DFT results

We ran RPBE//r²SCAN+rVV10 on the removal of one surface atom as Si(g) on initially bare 4H-SiC(11-20), after adsorbing 22.4 O per nm² (1.07 nm² cell) (remark: not checked against measurements; a lower structure may exist; a rebuilt layer, which a real surface needn't reach; an upper bound) and found that its removal energy at the easiest site found, with any ligands taken from the surface is 9.51 eV.